## amorphous Ga2O3, Ga atom (neighbours O at 1.84, 1.89, 1.91, 1.91 and 2.30 Å; nearest metal Ga at 2.79 Å; 4.67 Å from the defect) at an O vacancy holding one H (charge 0; as H on metal; the missing O was bonded to 3 Ga; nearest metals Ga at 1.7 Å, Ga at 2.0 Å, Ga at 2.2 Å, Ga at 3.0 Å and Ga at 3.4 Å)
r²SCAN results
remark: a learned potential made the glass; this form is never the stable one in HSE06
net s spin on the atom (in its PAW sphere): 0.005 electrons
net p spin on the atom (in its PAW sphere): 0.004 electrons
net d spin on the atom (in its PAW sphere): 0.001 electrons

## freestanding Hf₀.₅Zr₀.₅O₂ membrane with (101) faces and 6 cation layers, derived from the tetragonal P42/nmc polymorph, indexed on a 3.6 × 3.6 × 5.2 Å cell, Hf and Zr in alternate planes, bare, doped with 1 Sr for Hf and 1 O vacancy per 45 Å² cell, dopants in the outermost cation layer
r2SCAN on r2SCAN+rVV10 geometries results
remark: not checked against measurements; the doped film is only metastable
solution energy (taking up rock-salt SrO and giving off monoclinic HfO2): -1.972 eV per Sr
change on doping in the vacuum-level step (face near the dopants minus far face): -0.26 eV

## HfO₂:Ce (antipolar Pbca, 6.25% of cation sites, adjacent cation planes ⊥ polar-phase b filled sequentially), stress-free, Hf30Ce2O64 cell
r2SCAN+rVV10 results
shortest edge of the pseudocubic cell: 5.022 Å
middle edge of the pseudocubic cell: 5.072 Å
longest edge of the pseudocubic cell: 5.240 Å

## Zn-doped polar orthorhombic ZrO₂ (Pca2₁) with Zn on 3.12% of cation sites and charge-compensating vacancies on 1.56% of O sites, (001) film at -2% biaxial strain, one quasi-random Zr31ZnO63 cell, single domain, axis 1 the long one and 3 along the polarization as counted from fluorite
r²SCAN results
remark: not checked against measurements
piezoelectric constant e31: -1.04 C/m²
piezoelectric constant e32: -2.12 C/m²
piezoelectric constant e15: -0.09 C/m²
piezoelectric constant e24: 0.80 C/m²